crystal  case  method  smallest Wiberg bond index for carboxy O atoms bound to Sr  WBI_max for Sr–O(carboxyl)  lowest Sr–OH2 Wiberg bond index  largest Sr–O(water) Wiberg bond index
[Sr(C6H6O7)(H2O)6](aq)  dodecahedral, singlet, ligand bound by 2 carboxyl O, protonated at alcohol O and carboxyl O; ligand, in any protonation state: citrate  ωB97M-V/SMD//B3LYP-D4 with no outer waters  0.05  0.07  0.04  0.05